* Cu₂InGaO₄ (P3̄m1): AM05 GH 43.69 GPa, modulus of elasticity (Hill average) 118.8 GPa, elastic stiffness constant C11 184.0 GPa, elastic stiffness constant C12 83.75 GPa, elastic stiffness constant C13 106.2 GPa
* Al4PBi2Sb (Pmm2): PET-OMat-S (machine-learned potential) GH 27.23 GPa, modulus of elasticity (Hill average) 68.82 GPa
* TiSi₃C₄ (P3m1): PET-OMat-S (machine-learned potential) GH 107.1 GPa, modulus of elasticity (Hill average) 270.0 GPa, elastic stiffness constant C11 392.7 GPa, elastic stiffness constant C12 102.3 GPa, elastic stiffness constant C13 68.80 GPa, elastic stiffness constant C33 427.6 GPa
* TlSbO₃ (R3̄): PBE GH 10.89 GPa, modulus of elasticity (Hill average) 27.52 GPa, elastic stiffness constant C11 111.7 GPa, elastic stiffness constant C12 46.51 GPa, elastic stiffness constant C13 2.03 GPa